Computed values

## TaH2 (tantalum dihydride), (111) slab, thickness ~10 Å, N replacing the outermost H atoms
MS-B86bl results
work function φ: 4.96 eV